First-principles data

* hydrogen-passivated Si(100)-2×1 surface with a single H on every dimer atom, surface Si atom (bonded to 2 H and 2 Si; 0.1 Å above the adsorbate-free surface's top heavy atom) beside reacted SF6 (split into F4S (with no bond to the surface) and 2 × F (on Si)), coverage 0.85 per nm²: r2SCAN ΔSCF on r2SCAN+rVV10 geometries (remark: its lab check passed, but had no case like this; other products may be lower) core-level Si 2p3/2 binding energy (from the vacuum level of the adsorbate-free surface, calibrated to one measured line) 104.20 eV, core-level Si 2p3/2 binding-energy shift (relative to the substrate's own line) 0.35 eV, initial-state part of the Si 2p3/2 shift (relative to the substrate's own line) -0.20 eV, final-state (screening) part of the Si 2p3/2 shift (relative to the substrate's own line) 0.55 eV
* α-cristobalite SiO₂(101) surface with 4.9 single silanol groups per nm², Si atom (in C4H11NSi; bonded to N and 2 C, and to O of the surface) of the adsorbed product of the step O-SiMe2(NMe2)* + H → O-SiMe(NMe2)(CH2)* + H2 (earlier: SiMe2(NMe2)2 binds at O-H and loses NMe2 as HNMe2), coverage 0.61 per nm²: HSE06 ΔSCF on r2SCAN+rVV10 geometries (remark: its lab check passed, but had no case like this; the product may have lower forms) core-level Si 2p3/2 binding energy (from the vacuum level of the adsorbate-free surface, calibrated to one measured line) 107.18 eV, core-level Si 2p3/2 binding-energy shift (relative to the substrate's own line) -1.51 eV
* Si₃N₄(0001) (β phase, NH₂: 6.0 nm⁻², NH: 6.0 nm⁻²), surface Si atom (bonded to 3 N, and to S of the adsorbate; 1.4 Å below the adsorbate-free surface's top heavy atom) beside reacted atomic S (turned into H2NS (with NH2 from the slab, on Si)), coverage 0.67 per nm²: PBEsol ΔSCF on r2SCAN+rVV10 geometries (remark: its lab check passed, but had no case like this; other products may be lower) core-level Si 2p3/2 binding energy (from the vacuum level of the adsorbate-free surface, calibrated to one measured line) 104.71 eV, core-level Si 2p3/2 binding-energy shift (relative to the substrate's own line) 0.15 eV